DFT results

According to PBEsol on r²SCAN geometries, the model's 5 Zr atoms bonded to eight O in the amorphous ZrO2 in a stack of TiN(001)/a-ZrO2/TiN(001) stack (remark: atoms' shifts narrowly missed their lab check; one small model of the interface; the stack has a lower, rebuilt form; the shift's zero is unsure by a few tenths of an eV) has a mean initial-state ΔEB(Zr 3d) relative to the mean EB at 3–5.5 Å from the metal in amorphous ZrO2 of 0.05 eV, a lowest zirconium 3d core-level binding-energy shift (initial state) from the average over the amorphous ZrO2 region 3 to 5.5 Å from the metal of -0.51 eV and a highest zirconium 3d core-level binding-energy shift (initial state) from the average over the amorphous ZrO2 region 3 to 5.5 Å from the metal of 0.47 eV.